Within DFT-HSE06, I substituting for Te (ITe) in Cs2 Te3 (Cmc2$_1$) (8b site (0.25, 0.33, 0.85)) (remark: further charges may be stable) is found to have a (+1/0) level relative to the valence band maximum of 0.69 eV and a donor ionization energy (+1/0) of 0.48 eV.

Within r2SCAN with HSE06 band edges, Sn on the N site (SnN) in spinel Sn$_3$N$_4$ is found to have a (+3/+2) level relative to the valence band maximum of 1.57 eV, a (+3/+2) level's depth below the conduction band minimum of 0.07 eV, a (+2/+1) level relative to the valence band maximum of 1.60 eV, a (+2/+1) level's depth below the conduction band minimum of 0.03 eV and a donor ionization energy (+1/0) of 0.01 eV.

A pair made of Si substituting for Ga and Sn substituting for Ga (SiGa–SnGa) in Ga1 N1 was studied in DFT-HSE06 (remark: at or just beyond a band edge in HSE06), where its (+2/0) level relative to the valence band maximum equals 3.21 eV and its (+2/0) level's depth below the conduction band minimum equals -0.01 eV.

Ag vacancy in AgAl3As2Te2 (P-4m2) was studied in DFT-HSE06, where its acceptor ionization energy (0/−1) equals 0.09 eV and its (0/−1) level's depth below the conduction band minimum equals 1.44 eV.

An O monovacancy (VO) in B6 Ca1 Hf1 O18 Sr6 (R$\bar{3}$) (site (0.01, 0.26, 0.19), multiplicity 18, Wyckoff letter f) was studied in r2SCAN with HSE06 band edges, where its (+2/0) level relative to the valence band maximum equals 3.85 eV, its (+2/0) level's depth below the conduction band minimum equals 2.62 eV, its acceptor ionization energy (0/−1) equals 5.86 eV, its (0/−1) level's depth below the conduction band minimum equals 0.61 eV, its (−1/−2) level relative to the valence band maximum equals 6.24 eV and its (−1/−2) level's depth below the conduction band minimum equals 0.22 eV.

Within r2SCAN with HSE06 band edges, Cu substituting for Be (CuBe) in alpha-BeO is found to have a (+2/+1) level relative to the valence band maximum of 0.30 eV, a (+2/+1) level's depth below the conduction band minimum of 9.27 eV, a (+1/0) level relative to the valence band maximum of 1.72 eV, a donor ionization energy (+1/0) of 7.86 eV, an acceptor ionization energy (0/−1) of 4.15 eV and a (0/−1) level's depth below the conduction band minimum of 5.42 eV.

Within r2SCAN with HSE06 band edges, the Cu self-interstitial (Cu$_{\mathrm{i}}$) in delafossite CuInO$_2$ is found to have a (+1/0) level relative to the valence band maximum of 1.59 eV and a donor ionization energy (+1/0) of 0.10 eV.

Within r2SCAN+rVV10 with HSE06 band edges, F substituting for S (FS) in Ba3 S2 Se5 Th1 (Imm2) is found to have a (+1/0) level relative to the valence band maximum of 0.76 eV, a donor ionization energy (+1/0) of 1.72 eV, an acceptor ionization energy (0/−1) of 0.77 eV and a (0/−1) level's depth below the conduction band minimum of 1.72 eV.